Simulation summary

According to PBEsol, an α-In2Se3-type In2S3 monolayer (at +4% biaxial strain, in a form that is polar, but stacked as AbBaC, on the polar form's lattice) (remark: not checked against measurements) has an energy difference ΔE with respect to the polar phase of 3.48 meV per 5-atom cell.
According to PBEsol, an α-In2Se3 monolayer (at +1% biaxial strain, in a form that is polar, but stacked as AbBaC, on the polar form's lattice) (remark: not checked against measurements) has an energy difference ΔE with respect to the polar phase of 7.52 meV per 5-atom cell.